First-principles data

Calculations on a neutral Sr vacancy in Sr2Pt4PdGa3 (P-4m2) (30-atom cell, from the pure elements) with r2SCAN yield a formation energy E_f of 3.62 eV.
With HISS+SOC, we obtain for a FrCuO(100) slab (Cmcm, #63) (slab thickness = 9.1 Å) (remark: doubtful: it includes the strain energy of another functional's geometry) a surface energy per unit area of 0.22 J m⁻².
With PBEsol, we obtain for MnFe3CoPd2Ni (C2/m, #12) a polycrystalline longitudinal elastic wave velocity v_l of 5.328 km s⁻¹, a shear sound speed (polycrystalline) of 2.815 km s⁻¹ and a θ_D from elastic constants of 407.0 K.
With HSE12, we obtain for a LaAu3Al3(100) slab (Pmmn, #59) (slab thickness = 8.8 Å) (remark: doubtful: it includes the strain energy of another functional's geometry) a surface energy per unit area of 1.19 J m⁻².
Calculations on substitutional germanium on the aluminum site (site 3 of 4) in Al4NP3 (Cm, #8) (1 out of 16) with PBEsol yield a substitution energy E_sub of 1.93 eV.
With r2SCAN, we obtain for a neutral zinc interstitial in ordered ZnS0.125Se0.875 (R3m, #160) (48-atom host supercell) (remark: doubtful: the result may have an error that comes from the set-up or the analysis) a largest atomic shift in the host crystal of 2.450 angstrom.
With PBEsol, we obtain for As substituting for Ge (site 3 of 3) in CaGe2O5 (P-1) (1 in 8) a substitution energy E_sub of 2.78 eV.
Calculations on K2Cu3Se4O12 (P-1, #2) with B3PW91 (remark: doubtful) yield a calculated largest energy gap near the Fermi level of 3.205 eV.
Calculations on substitutional indium on the gallium site in Ni2GaGeO6 (R3, #146) (1 out of 4) with LDA (remark: doubtful: it includes the strain energy of another functional's geometry) yield a substitution energy E_sub of 1.16 eV.
With HSE06, we obtain for Gd3Pd3CdSn2 (Amm2, #38) a heat of formation of -0.94 eV per atom.
With HSEsol, we obtain for substitutional iron on the zinc site in CdZn2O3 (I-4m2, #119) (1 out of 10) (remark: doubtful: the moment doesn't fit the electron count, so bands are partly filled on this k-mesh) a calculated largest energy gap near the Fermi level of 1.335 eV, a calculated gap between the highest occupied and lowest unoccupied levels of 0.000 eV, a total spin magnetic moment of the cell of 4.5 μB and a largest atomic spin magnetic moment of 3.939 μB.
With PBEsol, we obtain for Nb8In (I4/mmm) an electronic density of states near the Fermi level (within about 0.2 eV) of 1.030 states/eV per atom.
With optPBE-vdW, we obtain for a Mg5Pt6In(001) slab (Immm, #71) (slab thickness = 18.8 Å) a calculated E_g of 0.00 eV.
With rVV10, we obtain for substitutional tungsten on the gallium site in 2H beta-gallium monoselenide (1 out of 16) (remark: doubtful: the moment doesn't fit the electron count, so bands are partly filled on this k-mesh) a total spin magnetic moment of the cell of 0.722 μB and a largest atomic spin magnetic moment of 0.428 μB.
With r2SCAN, we obtain for neutral silicon on the nickel site in Mg2Ni3Si Laves phase (24-atom host supercell) an electronic density of states near the Fermi level (within about 0.4 eV) of 0.427 states/eV per atom.
Calculations on an IrRh(100) slab (Pmmn, #59) (slab thickness = 12.1 Å) with r2SCAN+SOC (remark: doubtful) yield an electronic density of states near the Fermi level (within about 0.2 eV) of 1.278 states/eV per atom.
With PBEsol, we obtain for a thin film exposing the (110) face of WIr (~8 Å thick, outermost Ir replaced by Pt) an electronic density of states near the Fermi level (within about 0.2 eV) of 0.768 states/eV per atom.
Calculations on substitutional bromine on the oxygen site (4-fold site) in Zr3GeO8 (Fmm2, #42) (1 out of 16) with TM yield a total spin magnetic moment of the cell of 1 μB and a largest atomic spin magnetic moment of 0.292 μB.
With r2SCAN, we obtain for Ga substituting for Al (next to 3 P and 1 Sb) in In3AlP2Sb2 (P1) (1 in 4) a lattice constant a of 4.321 angstrom, a b lattice parameter of 8.300 angstrom, a lattice parameter c of 13.48 angstrom, an average nearest-neighbor distance at the 4-coordinate dopant site of 2.533 angstrom and a relative change in mean atomic volume of 0.102 %.
Calculations on KCN6O2 (P-1, #2) with HSE06 yield a calculated E_g of 4.43 eV.
With PBEsol, we obtain for substitutional carbon on the silicon site in Sr2AgGeSi2 (Fmmm, #69) (1 out of 8) a substitution energy E_sub of 2.53 eV.
With vdW-DF-cx, we obtain for the (10-11) surface of Sc4Ir2Si (R-3m) (15.4 Å film) (remark: doubtful: it includes the strain energy of another functional's geometry) a surface energy per unit area of 2.03 J m⁻².
With PBEsol, we obtain for substitutional nickel on the iron site in Rb3FeO3 (C2/m, #12) (1 out of 4) a total spin magnetic moment of the cell of 2 μB and a largest atomic spin magnetic moment of 3.373 μB.
Calculations on Nb9AlB17 (C2/m, #12) (large pair separation) with r2SCAN yield an electronic density of states near the Fermi level (within about 0.4 eV) of 0.333 states/eV per atom and a defect–defect interaction energy (negative if attractive) of -0.421 eV.
With MACE-MPA-0 (machine-learned potential), we obtain for substitutional bismuth on the selenium site (next to 3 Zr) in ZrPtSe2Te2 (P3m1, #156) (1 out of 8) (remark: doubtful: it includes the strain energy of another functional's geometry) a substitution energy E_sub of 2.28 eV.
With LDA, we obtain for substitutional tin on the silicon site (site 5 of 8) in GeSi4C2 (Cm, #8) (1 out of 24) an electronic density of states near the Fermi level (within about 0.4 eV) of 0.193 states/eV per atom.
With PBEsol+DMFT, we obtain for a BaNiAuP(100) slab (P4/nmm, #129) (slab thickness = 5.8 Å) a calculated E_g of 0.00 eV.
With PBEsol+DMFT, we obtain for Mo3Cr (P4/mmm, #123) a calculated E_g of 0.00 eV.
Calculations on LiMg2ScTe4 (Fmm2, #42) with r2SCANh yield a calculated E_g of 3.11 eV.
Calculations on a Fe3Pt2Pd(101) slab (P4/mmm, #123) (slab thickness = 10.4 Å) with PBEsol yield a calculated E_g of 0.00 eV.
In the lab, NbNi2Al (Heusler, Fm-3m) shows a Debye temperature of 280 K. Calculations on NbNi2Al (P4/mmm, #123) with MACE-MPA-0 (machine-learned potential) yield an elastic stiffness coefficient c44 of 115.4 GPa, a Poisson's ratio (Voigt–Reuss–Hill average) of 0.317, a polycrystalline longitudinal elastic wave velocity v_l of 6.396 km s⁻¹, a shear sound speed (polycrystalline) of 3.312 km s⁻¹ and a θ_D from elastic constants of 467.8 K.
With WC, we obtain for RuCuGa2 (P4/mmm, #123) an electronic density of states near the Fermi level (within about 0.2 eV) of 0.308 states/eV per atom and an average Fermi velocity of 6.298 10⁵ m/s.